{"compound": "GaAl5In6S6Se6", "space_group": "P31m", "method": "r2SCAN+rVV10", "remark": "doubtful: it includes the strain energy of another functional's geometry", "ΔE_mix vs. P3m1 InGaSSe and P3m1 InAlSSe [meV atom⁻¹]": 2.286}